Simulation summary

Calculations on Cd2PI (space group R3m, No. 160) with PBEsol yield a ΔH_f of -0.26 eV atom⁻¹.